With r²SCAN on r²SCAN+rVV10 geometries, we obtain for one H2 molecule in a-Ga2O3 (closest guest–host pair H···O at 1.95 Å, in one cell's bottleneck, bounded by a ring of 5 Ga plus 5 O and centred 1.58 Å from the nearest atom of the glass without the guest) (remark: not checked against measurements; a learned potential made the glass; bonds of the glass change; for the intact gas, which may also react with the glass) an energy barrier for permeation from the gas phase to the highest saddle point on the most favourable path through the glass of 1.90 eV and a diffusion barrier (highest point on the lowest-barrier path through the glass, relative to the lowest-energy site) of 1.90 eV.